Compound, Symmetry, Method, Result
rhombohedral KEuBr3, "R-3, No. 148", r2SCAN+rVV10, electron DOS mass m_de 0.24 m₀; effective density of states in the conduction band at 300 K 2.9e+18 per cm³; splitting between the lowest CB and the next like-spin CB 0.79 eV; energy of the opposite-spin conduction band minimum above the CBM 0.16 eV; valence band DOS mass 32 m₀; N_V (300 K) 4.6e+21 per cm³
triclinic CrTi(PO4)2, "P1, No. 1", r2SCAN+U, electron DOS mass m_de 14 m₀; effective density of states in the conduction band at 300 K 1.3e+21 per cm³; splitting between the lowest CB and the next like-spin CB 0.10 eV; valence band DOS mass 16 m₀; N_V (300 K) 1.6e+21 per cm³; E(VB) − E(VB−1) in the spin channel of the valence-band maximum 0.13 eV
rhombohedral LiNpBr6, "R-3, No. 148", r2SCAN+rVV10, electron DOS mass m_de 9.6 m₀; effective density of states in the conduction band at 300 K 7.5e+20 per cm³; splitting between the lowest CB and the next like-spin CB 0.00 eV; hole effective mass m_h* 8.9 m₀; valence band DOS mass 9.0 m₀; N_V (300 K) 6.8e+20 per cm³
TlPb2NpBr8, P2/m, r2SCAN+rVV10, electron DOS mass m_de 5.9 m₀; effective density of states in the conduction band at 300 K 3.6e+20 per cm³; splitting between the lowest CB and the next like-spin CB 0.07 eV; energy of the opposite-spin conduction band minimum above the CBM 0.21 eV; hole effective mass m_h* 13 m₀; valence band DOS mass 8.6 m₀
tetragonal Sr4ScV3O12, "I4/mmm, No. 139", r2SCAN+U, electron DOS mass m_de 0.82 m₀; effective density of states in the conduction band at 300 K 1.8e+19 per cm³; splitting between the lowest CB and the next like-spin CB 0.58 eV; energy of the opposite-spin conduction band minimum above the CBM 0.40 eV; hole effective mass m_h* 3.3 m₀; valence band DOS mass 3.7 m₀
monoclinic YBi15O24, "Pm, No. 6", r2SCAN meta-GGA, electron DOS mass m_de 0.36 m₀; effective density of states in the conduction band at 300 K 5.4e+18 per cm³; gap to the next-higher conduction band 0.49 eV; hole effective mass m_h* 4.0 m₀; valence band DOS mass 4.3 m₀; N_V (300 K) 2.2e+20 per cm³
cubic Ra2MnNpO6, "Fm-3m, No. 225", r2SCAN+U, electron DOS mass m_de 6.7 m₀; effective density of states in the conduction band at 300 K 4.3e+20 per cm³; splitting between the lowest CB and the next like-spin CB 0.00 eV; energy of the opposite-spin conduction band minimum above the CBM 0.19 eV; hole effective mass m_h* 6.2 m₀; valence band DOS mass 15 m₀
SrMnSeO6, P312, r2SCAN+U, electron DOS mass m_de 2.3 m₀; effective density of states in the conduction band at 300 K 8.8e+19 per cm³; splitting between the lowest CB and the next like-spin CB 0.13 eV; hole effective mass m_h* 17 m₀; valence band DOS mass 11 m₀; N_V (300 K) 9.5e+20 per cm³
orthorhombic Li2PbCuF8, "Cmmm, No. 65", r2SCAN meta-GGA, electron DOS mass m_de 1.2 m₀; effective density of states in the conduction band at 300 K 3.4e+19 per cm³; splitting between the lowest CB and the next like-spin CB 0.48 eV; valence band DOS mass 27 m₀; N_V (300 K) 3.6e+21 per cm³; E(VB) − E(VB−1) in the spin channel of the valence-band maximum 0.73 eV
orthorhombic BaDy2CoO5, "Immm, No. 71", r2SCAN+U, electron DOS mass m_de 0.77 m₀; effective density of states in the conduction band at 300 K 1.7e+19 per cm³; splitting between the lowest CB and the next like-spin CB 0.61 eV; hole effective mass m_h* 4.9 m₀; valence band DOS mass 7.9 m₀; N_V (300 K) 5.5e+20 per cm³
Fe3Cr2Ti(PO4)6, P1, r2SCAN+U, electron DOS mass m_de 4.7 m₀; effective density of states in the conduction band at 300 K 2.5e+20 per cm³; splitting between the lowest CB and the next like-spin CB 0.06 eV; energy of the opposite-spin conduction band minimum above the CBM 0.30 eV; hole effective mass m_h* 16 m₀; valence band DOS mass 9.2 m₀
rhombohedral Lu6WO12, "R-3, No. 148", r2SCAN meta-GGA, electron DOS mass m_de 11 m₀; effective density of states in the conduction band at 300 K 9e+20 per cm³; gap to the next-higher conduction band 0.09 eV; hole effective mass m_h* 3.7 m₀; valence band DOS mass 11 m₀; N_V (300 K) 8.9e+20 per cm³
triclinic C18H16O4S2, "P-1, No. 2", r2SCAN+rVV10, electron DOS mass m_de 10 m₀; effective density of states in the conduction band at 300 K 8.3e+20 per cm³; gap to the next-higher conduction band 1.56 eV; hole effective mass m_h* 5.1 m₀; valence band DOS mass 7.7 m₀; N_V (300 K) 5.4e+20 per cm³
CdIn4As4S, R3m, r2SCAN+rVV10, electron DOS mass m_de 0.027 m₀; effective density of states in the conduction band at 300 K 1.1e+17 per cm³; gap to the next-higher conduction band 0.90 eV; hole effective mass m_h* 0.61 m₀; valence band DOS mass 1.3 m₀; N_V (300 K) 3.9e+19 per cm³
monoclinic GaCr5S8, "Cm, No. 8", r2SCAN meta-GGA, electron DOS mass m_de 6.3 m₀; effective density of states in the conduction band at 300 K 4e+20 per cm³; splitting between the lowest CB and the next like-spin CB 0.01 eV; hole effective mass m_h* 3.2 m₀; valence band DOS mass 3.2 m₀; N_V (300 K) 1.4e+20 per cm³
calcium sulfate hemihydrate (Ca2(SO4)2·H2O), "C2, No. 5", r2SCAN meta-GGA, electron DOS mass m_de 0.58 m₀; effective density of states in the conduction band at 300 K 1.1e+19 per cm³; gap to the next-higher conduction band 0.95 eV; hole effective mass m_h* 28 m₀; valence band DOS mass 17 m₀; N_V (300 K) 1.8e+21 per cm³
monoclinic Li3CrPu2S6, "C2/m, No. 12", r2SCAN meta-GGA, electron DOS mass m_de 3.5 m₀; effective density of states in the conduction band at 300 K 1.7e+20 per cm³; splitting between the lowest CB and the next like-spin CB 0.18 eV; hole effective mass m_h* 4.1 m₀; valence band DOS mass 4.3 m₀; N_V (300 K) 2.2e+20 per cm³
orthorhombic copper zinc silicon selenide (Cu2ZnSiSe4), "Pmn21, No. 31", r2SCAN meta-GGA, electron DOS mass m_de 0.15 m₀; effective density of states in the conduction band at 300 K 1.4e+18 per cm³; gap to the next-higher conduction band 0.51 eV; hole effective mass m_h* 0.73 m₀; valence band DOS mass 1.0 m₀; N_V (300 K) 2.6e+19 per cm³
Ba2TeSe, P4/mmm, r2SCAN+rVV10, electron DOS mass m_de 0.66 m₀; effective density of states in the conduction band at 300 K 1.3e+19 per cm³; gap to the next-higher conduction band 0.00 eV; hole effective mass m_h* 0.69 m₀; valence band DOS mass 1.6 m₀; N_V (300 K) 5e+19 per cm³
rhombohedral Cu2TcCl6, "R-3, No. 148", r2SCAN+rVV10, electron DOS mass m_de 4.1 m₀; effective density of states in the conduction band at 300 K 2.1e+20 per cm³; splitting between the lowest CB and the next like-spin CB 0.04 eV; hole effective mass m_h* 9.3 m₀; valence band DOS mass 17 m₀; N_V (300 K) 1.7e+21 per cm³
monoclinic CaAlPaO5, "C2/c, No. 15", r2SCAN meta-GGA, electron DOS mass m_de 27 m₀; effective density of states in the conduction band at 300 K 3.6e+21 per cm³; gap to the next-higher conduction band 0.00 eV; hole effective mass m_h* 3.1 m₀; valence band DOS mass 7.0 m₀; N_V (300 K) 4.7e+20 per cm³
monoclinic MgMnCrS4, "C2/c, No. 15", r2SCAN meta-GGA, electron DOS mass m_de 0.79 m₀; effective density of states in the conduction band at 300 K 1.8e+19 per cm³; splitting between the lowest CB and the next like-spin CB 0.91 eV; hole effective mass m_h* 1.1 m₀; valence band DOS mass 1.9 m₀; N_V (300 K) 6.7e+19 per cm³
body-centered orthorhombic beryllium hydride, -, r2SCAN meta-GGA, electron DOS mass m_de 0.79 m₀; effective density of states in the conduction band at 300 K 1.7e+19 per cm³; gap to the next-higher conduction band 0.78 eV; hole effective mass m_h* 1.3 m₀; valence band DOS mass 2.2 m₀; N_V (300 K) 8.3e+19 per cm³
trigonal Ti2OF5, "P3221, No. 154", r2SCAN+U, electron DOS mass m_de 1.3 m₀; effective density of states in the conduction band at 300 K 3.9e+19 per cm³; splitting between the lowest CB and the next like-spin CB 0.00 eV; energy of the opposite-spin conduction band minimum above the CBM 0.45 eV; hole effective mass m_h* 4.6 m₀; valence band DOS mass 5.5 m₀